{"formula": "CHNHC(ads) → CNHC(ads) + H(ads) on the Ni(111) surface", "xc": "r2SCAN+rVV10//rev-vdW-DF2", "remark": "not checked against measurements", "reaction energy with each species adsorbed separately [eV]": 0.17}
{"formula": "gaseous BEt", "case": "name: ethylboron", "xc": "r2SCAN-D4//ωB97X-D3(BJ)", "remark": "not checked against measurements", "adiabatic ionization potential with rearrangement of the cation [eV]": 7.98}
{"formula": "parallel bilayer of MoS2 with its upper layer shifted 1/6 of the cell's long diagonal from AbA AbA stacking", "case": "at -2% biaxial strain, sites lettered from the bottom, anions in capitals, AbA BcB is at 1/3", "xc": "r2SCAN+rVV10", "remark": "not checked against measurements", "E − E(AbA BcB) [meV per unit cell]": 39.75, "van der Waals gap (distance between facing atomic planes) [Å]": 3.467, "potential step (top vacuum minus bottom vacuum) [mV]": -7.8}
{"formula": "sapphire (aluminum(III) oxide)", "case": "silver replacing aluminum (Ag_Al), with the pure elements as reservoirs", "xc": "rev-vdW-DF2 with HSE06 band edges", "remark": "not checked against measurements", "formation energy (EF = Eg/2) [eV]": 9.10, "thermodynamically stable charge state at EF = E_VBM + Eg/2 [e]": -2}
{"formula": "amorphous gallium-zinc oxide (5:1 Ga:Zn)", "case": "O atom (bonded to 3 Ga; 3.69 Å from the defect) at an O vacancy (charge +2; the missing O was bonded to 2 Ga and 2 Zn; nearest metals Ga at 2.2 Å, Ga at 2.4 Å, Zn at 2.5 Å, Zn at 2.7 Å and Ga at 3.0 Å)", "xc": "DFT (r2SCAN)", "remark": "such values missed their lab check; a learned potential made the glass; includes a lasting rearrangement of the glass", "¹⁷O C_Q [MHz]": -4.43, "electric field gradient asymmetry parameter": 0.89}
{"formula": "amorphous HfO2 with 6.7 OH per nm²", "case": "Hf atom (bonded to 4 O, and to 3 O of the surface) of intact adsorbed Hf(OMe)4, coverage 0.84 per nm²", "xc": "r2SCAN ΔSCF on r2SCAN+rVV10 geometries", "remark": "not checked against measurements; one small patch, and a learned potential made the glass; less sure for a transition metal in a compound", "core-level Hf 4f7/2 binding-energy shift (relative to Hf bonded to 4 O in gaseous Hf(OMe)4) [eV]": -0.25, "initial-state part of the Hf 4f7/2 shift (relative to Hf bonded to 4 O in gaseous Hf(OMe)4) [eV]": 1.21, "final-state (screening) part of the Hf 4f7/2 shift (relative to Hf bonded to 4 O in gaseous Hf(OMe)4) [eV]": -1.46}
{"formula": "amorphous SiO2 of low density", "case": "one H2 molecule, at one cell's bottleneck, in a ring of 10 Si and 10 O atoms, centred 2.84 Å from the nearest atom of the undisturbed glass, closest contact H to O 2.56 Å", "xc": "r2SCAN+rVV10", "remark": "not checked against measurements; the glass is a bond-switching model; the top is approximate, as no saddle converged", "energy barrier for permeation from the gas phase to the highest saddle point on the most favourable path through the glass [eV]": -0.05, "bottleneck energy of the easiest diffusion path through the glass, relative to the most stable site [eV]": 0.05, "ZPE correction to the permeation barrier [eV]": 0.05}
{"formula": "reaction Ti(CH3CH(CH3)O)4(NH3)* → Ti(CH3CH(CH3)O)4* + NH3* on N/Ti-terminated TiN(100)", "xc": "optB88-vdW//rev-vdW-DF2", "remark": "this method puts whole depositions too far uphill", "reaction energy with each species adsorbed separately [eV]": -0.32}
{"formula": "bare Ru(0001) surface", "case": "reaction Ru(dmbd)(CO)3 → C9H9O3Ru* + H* (by C-H scission; Ru(dmbd)(CO)3 = tricarbonyl(2,3-dimethylbutadiene)ruthenium) at a full inhibitor layer of trimethoxy(propyl)silane (bound by Si(nPr)(OMe)3 → SiC6H15O3* + ½ H2; 1.9 per nm²), 1.57 nm² cell", "xc": "r2SCAN+rVV10", "remark": "an unconfirmed saddle; the inhibitors move aside, over an unknown barrier", "qB(reacting Ru, TS) from Bader charge analysis [e]": 0.07, "qB(reacting C, TS) from Bader charge analysis [e]": -0.15, "qB(reacting H, TS) from Bader charge analysis [e]": -0.05}
{"formula": "(2×1)-reconstructed Si(100) surface with each dimer atom capped by a single Cl", "case": "etch step Cl2(g) → Cl (on a further Si) + Cl (on a further Si), with the surface's Si-Si parted (the first reaction of Cl2 near the C-Si back bond of (*Si)2CCl2; once the site has reacted with 1 Cl2; C in place of the reacting Si atom), 1.18 nm² cell", "xc": "RPBE//r2SCAN+rVV10", "remark": "r2SCAN+rVV10 missed its lab check on barriers; another bond may react more easily; includes the strain of a crowded layer", "activation barrier relative to the adsorbed reactants [eV]": 1.18, "transition-state energy relative to the separated reactants [eV]": 1.30, "backward activation energy Ea,b [eV]": 1.28, "overall activation energy (maximum energy increase from any state to any subsequent state) [eV]": 1.30}
{"formula": "gas-phase reaction TaCl4(OH) → TaCl3(OH) + Cl", "xc": "a collision-limit estimate on CCSD(T)//PBE0-D3(BJ)", "remark": "not checked against measurements", "upper-limit estimate of log10(k∞ / s⁻¹) at T = 200 °C": -23.1, "upper-limit estimate of log10(k∞ / s⁻¹) at T = 300 °C": -16.0, "upper-limit estimate of log10(k∞ / s⁻¹) at T = 400 °C": -11.1}
{"formula": "amorphous In-Ga oxide (In:Ga = 1:2)", "case": "Ga atom (bonded to 4 O; 3.57 Å from the defect) at an O vacancy holding one H (charge -1; as H on metal; the missing O was bonded to 1 In and 3 Ga; nearest metals In at 2.0 Å, Ga at 2.1 Å, Ga at 2.2 Å, Ga at 2.4 Å and Ga at 3.2 Å)", "xc": "DFT (r2SCAN)", "remark": "such values missed their lab check; a learned potential made the glass; metals trap two of the electrons, and in HSE06 such forms are almost never as stable as charge +1", "⁷¹Ga quadrupolar coupling constant C_Q [MHz]": 16.9, "electric field gradient asymmetry parameter": 0.71}